| formula | symmetry | theory | bulk modulus [GPa] |
|---|---|---|---|
| rhombohedral B₃AsSe₂ | R3m, rhombohedral | r2SCAN+rVV10 | 60 |
| trigonal PbLa₄Ti₄O₁₅ (lead lanthanum titanium oxide) | P3̄c1, trigonal | DFT-PBEsol | 170 |
| orthorhombic BeSiS₃ | Pmna, orthorhombic | DFT-r2SCAN | 46 |
| tetragonal ZrNbCuSi₂As₂ | P4/nmm, tetragonal | DFT-r2SCAN | 144 |